Calculated properties

Within DFT-r2SCAN, the Ti-terminated rock-salt TiN(111) / fcc Al(111) junction (listed from the bottom up, strained by up to 3%, close-packed rows parallel) (remark: an idealized interface) is found to have an interlayer spacing (between the lower TiN and the upper Al) of 2.24 Å, a minimum N-Al distance between the bottom TiN layer and the top Al layer of 3.81 Å and a minimum Ti-Al distance between the bottom TiN layer and the top Al layer of 2.80 Å.
Within DFT-r2SCAN, the hcp Ru(0001) / 4 atomic planes of bcc Ta(110) / hcp Ru(0001) junction (listed from the bottom up, matched at 11:9:11 surface cells, strained by up to 0.1%, each crystal's close-packed rows turned from the last one's by 5° then 5°) (remark: an idealized interface) is found to have an interlayer spacing at the Ta/top Ru interface of 2.28 Å and a shortest Ta–Ru bond length at the upper Ta/Ru interface of 2.57 Å.